According to ωB97M-V//ωB97X-D3(BJ), gaseous Co(CO)(NO)(SMe2) (name: carbonyl(dimethyl sulfide)(nitrosyl)cobalt) (remark: spin-contaminated) has a cobalt 3d content of the orbital containing the added electron in the relaxed negative ion of 79 %, a carbon 2p content of the orbital containing the added electron in the relaxed negative ion of 6 %, an excess-electron MO fraction outside the free atoms' occupied AO shells (optimized anion) of 5 % and a √⟨r²⟩ of the excess-electron orbital at the anion's equilibrium structure of 1.3 Å.